GGA-PBEsol predicts that orthorhombic tantalum niobium phosphide (TaNbP2) (Pmm2) has a density of states within about 0.2 eV of the Fermi level of 0.190 states/eV per atom.
DFT-LDA predicts that orthorhombic zirconium titanium silicide (ZrTiSi2) (Pmn2_1) (uniaxially strained by -1.5% along [010]) (remark: doubtful: the average over energy may be far from the value at the Fermi level itself, and can even change the other way) has a density of states within about 0.2 eV of the Fermi level of 0.295 states/eV per atom.
r²SCAN predicts that orthorhombic hafnium zirconium nitride (Hf3ZrN2) (Amm2) (under 10 GPa) has a density of states within about 0.2 eV of the Fermi level of 0.388 states/eV per atom.
DFT-LDA gives tetragonal intermetallic TiVFe2 (P4/mmm) (biaxially strained by +2% in the (001) plane) a density of states within about 0.2 eV of the Fermi level of 1.069 states/eV per atom, a mean Fermi velocity of 2.218 10⁵ m/s, a spin polarisation near the Fermi level of 41.28 % and a largest spin moment on one atom of 0.345 μB.
DFT-LDA gives orthorhombic palladium gallium antimonide (Pd2GaSb) (Pmn2_1) a density of states within about 0.2 eV of the Fermi level of 0.290 states/eV per atom.
r²SCAN gives trigonal intermetallic Fe2PdNi (P3m1) a density of states within about 0.2 eV of the Fermi level of 0.840 states/eV per atom, a mean Fermi velocity of 3.364 10⁵ m/s, a spin polarisation near the Fermi level of -67.15 % and a largest spin moment on one atom of 2.956 μB.
r²SCAN gives TiWCN (R3m) a density of states within about 0.2 eV of the Fermi level of 0.320 states/eV per atom and a mean Fermi velocity of 6.447 10⁵ m/s.
DFT-LDA predicts that a sheet of TaSnS2Se2 (-0.8% biaxial strain in its plane) has a density of states within about 0.2 eV of the Fermi level of 0.403 states/eV per atom, an energy relative to the unstrained cell of 0.788 meV/atom and a mean in-plane stress, positive in tension of -0.534 N/m.